At the DFT-LDA level, tetragonal NiAl$_{5}$ (I4/mcm) shows a density of states within about 0.4 eV of the Fermi energy of 0.285 states/eV per atom.

At the r²SCAN level, the (100) facet of tetragonal AlZrTaO$_{6}$ (P4$_{2}$nm) (slab thickness = 4.7 Å) shows a conduction band minimum below the vacuum level of 3.75 eV.

According to PET-MAD-S 1.6 (machine-learned potential), Li4NbSnF12 (C2/m) has a polycrystalline transverse sound velocity of 3.290 km/s and an elastic-constant Debye temperature T$_{D}$ of 492.8 K.

At the r²SCAN level, Zn substituting for In in Sc4InSe6 (P21/m) (1 in 4) shows a lattice parameter along the a axis of 3.900 Å, a unit-cell parameter b of 20.44 Å, a unit-cell parameter c of 6.758 Å and a relative variation of the volume per atom of -0.206 %.